According to hybrid DFT (HSE06), full-Heusler MnCo₂Sb has an electronic density of states near the Fermi level (within about 0.2 eV) of 0.202 states/eV per atom, a spin polarization ratio near the Fermi energy of 44.24 % and a largest single-site spin moment (m_max) of 3.870 Bohr magnetons.
According to r2SCAN+rVV10, NbF2Cl2 (P2/c) (at 4.5 GPa) has an electronic density of states near the Fermi level (within about 0.2 eV) of 0.905 states/eV per atom.
At the DFT (r2SCAN) level, NbZrSi (Ima2, No. 46) shows an electronic density of states near the Fermi level (within about 0.2 eV) of 0.568 states/eV per atom, a ħω_p (directional average) of 3.815 eV and an orientation-averaged ρλ product of 14.46 10⁻¹⁶ Ω m².
At the optPBE-vdW level, AlMoW₂ (Ama2, No. 40) shows an electronic density of states near the Fermi level (within about 0.2 eV) of 0.458 states/eV per atom.
According to rev-vdW-DF2, SrPtGe3 (I4mm) (at 5 GPa) has an electronic density of states near the Fermi level (within about 0.2 eV) of 0.318 states/eV per atom.
At the hybrid DFT (HSE06) level, Al₃CuNi₂ (Cmmm, No. 65) (external pressure of 5 GPa) shows an electronic density of states near the Fermi level (within about 0.2 eV) of 0.204 states/eV per atom.
At the rVV10 level, TiMo₂Te₆ (C2/m, No. 12) (remark: doubtful) shows an electronic density of states near the Fermi level (within about 0.2 eV) of 0.429 states/eV per atom.
At the DFT (PBEsol) level, Ga₂AuLa₃ (P4/mmm, No. 123) shows an electronic density of states near the Fermi level (within about 0.2 eV) of 0.832 states/eV per atom, a Voigt–Reuss–Hill shear modulus of 21.37 GPa, a modulus of elasticity (Hill average) of 57.50 GPa, a single-crystal elastic constant C11 of 82.96 GPa, a single-crystal elastic constant C12 of 53.76 GPa and a single-crystal elastic constant C13 of 53.76 GPa.
According to DFT (PBEsol), Ag₂V (Cmcm, No. 63) (remark: not the ground state) has an electronic density of states near the Fermi level (within about 0.2 eV) of 1.005 states/eV per atom, a spin polarization ratio near the Fermi energy of 50.88 %, a Voigt–Reuss–Hill shear modulus of 41.08 GPa, a modulus of elasticity (Hill average) of 111.5 GPa, a largest single-site spin moment (m_max) of 1.573 Bohr magnetons and an isotropic Poisson ratio (VRH) of 0.357.
According to LDA (VWN)+SOC, Ni₃Li₂Si (R3̄m, No. 166) has an electronic density of states near the Fermi level (within about 0.2 eV) of 0.462 states/eV per atom.
At the DFT (r2SCAN) level, CuSi (Immm) (at 5 GPa) shows an electronic density of states near the Fermi level (within about 0.2 eV) of 0.236 states/eV per atom and a Fermi velocity averaged over the Fermi surface of 8.518 10⁵ m/s.
At the AM05 level, ordered ZnGa₀.₅Al₀.₅ (C2/m, No. 12) (external pressure of 8 GPa) shows an electronic density of states near the Fermi level (within about 0.2 eV) of 0.288 states/eV per atom and a Fermi velocity averaged over the Fermi surface of 13.78 10⁵ m/s.
According to r2SCAN-L, TiTaS3Se (P3m1) (on the lattice of HfTaS3Se) has an electronic density of states near the Fermi level (within about 0.2 eV) of 0.482 states/eV per atom.
According to DFT (PBEsol), SnNi₂Sc₂ (Cmmm, No. 65) has an electronic density of states near the Fermi level (within about 0.2 eV) of 0.660 states/eV per atom.
At the hybrid DFT (HSE06) level, GaRh₂Zn (Fm3̄m, No. 225) shows an electronic density of states near the Fermi level (within about 0.2 eV) of 0.219 states/eV per atom and a Fermi velocity averaged over the Fermi surface of 9.809 10⁵ m/s.
At the DFT-LDA level, Al₃IrLa (I4mm, No. 107) (constrained to the LaIrGa₃ lattice) shows an electronic density of states near the Fermi level (within about 0.2 eV) of 0.623 states/eV per atom.